Simulation summary

HgInGaTe₄ (No. 82)
functional: PBE
hole mass (harmonic mean over directions): 0.164 m_e
shear modulus (Hill average): 12.82 GPa
Young's modulus (Hill average): 32.28 GPa
elastic constant C11: 33.01 GPa
elastic constant C12: 13.20 GPa

Pb₂SSe, two-dimensional (2D) nanosheet
functional: PBEsol
remark: doubtful
hole mass (harmonic mean over directions): 0.158 m_e

Ga3P2As (Imm2)
functional: r2SCAN
hole mass (harmonic mean over directions): 0.195 m_e
shear modulus (Hill average): 53.86 GPa
Young's modulus (Hill average): 133.2 GPa
Poisson's ratio (Hill average): 0.236
Vickers hardness (empirical estimate): 8.133 GPa

ZnTe₂O₅ (No. 60)
functional: PBEsol
hole mass (harmonic mean over directions): 0.664 m_e
shear modulus (Hill average): 31.28 GPa
Young's modulus (Hill average): 81.36 GPa
Poisson's ratio (Hill average): 0.300
longitudinal speed of sound in a polycrystal: 4.368 km/s

MnNiF₄ (No. 65), (001) plane strained biaxially by -1%
functional: PBEsol
remark: doubtful
hole mass (harmonic mean over directions): 2.688 m_e

TiSiC₂ (No. 156), in the ZrSiC₂ lattice
functional: PBEsol
remark: doubtful
hole mass (harmonic mean over directions): 0.822 m_e

BaAl₂SnO₆ (No. 155), 6 GPa
functional: PBEsol
remark: doubtful: the gap is so narrow that the bands may be inverted
hole mass (harmonic mean over directions): 0.959 m_e

Ba₃GeSe₄ (No. 221)
functional: PBEsol
hole mass (harmonic mean over directions): 0.451 m_e
shear modulus (Hill average): 22.25 GPa
Young's modulus (Hill average): 56.83 GPa
elastic constant C11: 101.6 GPa
elastic constant C12: 12.98 GPa

CsPbBr₂Cl (No. 123), (100) plane strained biaxially by +1.6%
functional: PBEsol
hole mass (harmonic mean over directions): 0.162 m_e
energy relative to the unstrained cell: 3.313 meV/atom
mean in-plane stress, positive in tension: 0.871 GPa

Se₃Cl₂ (No. 14), ε = +2.4% along [100], all other strain components zero
functional: SCAN
remark: doubtful
hole mass (harmonic mean over directions): 1.707 m_e

Ag₂PbGeTe₄ (No. 40), (001) plane strained biaxially by -1.6%
functional: TPSS
hole mass (harmonic mean over directions): 0.194 m_e
energy relative to the unstrained cell: 1.972 meV/atom
mean in-plane stress, positive in tension: -0.613 GPa

In₄Ga₂P₃As₃ (No. 8)
functional: PBE
hole mass (harmonic mean over directions): 0.090 m_e